{"formula": "Sn2Si3C2Ge3", "sg": "C2", "case": "Fe(Sn), 1/6 substitution", "xc": "BLYP", "remark": "doubtful: it includes the strain energy of another functional's geometry", "substitutional energy [eV]": 0.26}
{"formula": "Al3GaIn2As6", "sg": "P1", "case": "Tl(Ga), 1/4 substitution", "xc": "DFT-PBEsol", "calculated maximum bandgap in the neighbourhood of the Fermi energy [eV]": 0.575, "calculated E_gap (HOMO-LUMO) [eV]": 0.575}